Calculated properties

Calculations on the Fe-Mn-Pt-Ni compound Fe<sub>2</sub>Mn<sub>3</sub>Pt<sub>2</sub>Ni in Amm2 with PET-OMat-S (machine-learned potential) (remark: doubtful: it relaxed to a cell whose proportions differ from the given one's by over 8%; without LO-TO splitting) yield an ω<sub>max</sub>(Γ) of 257 cm-1.

Calculations on LaNiO<sub>6</sub>I in P312 with DFT (PBEsol) yield a Hill shear modulus of 49.74 GPa, a Young's modulus (Voigt–Reuss–Hill average) of 132.8 GPa, an elastic modulus C<sub>11</sub> of 218.5 GPa, an elastic modulus C<sub>12</sub> of 118.8 GPa, an elastic modulus C<sub>13</sub> of 93.25 GPa and an elastic modulus C<sub>33</sub> of 174.3 GPa.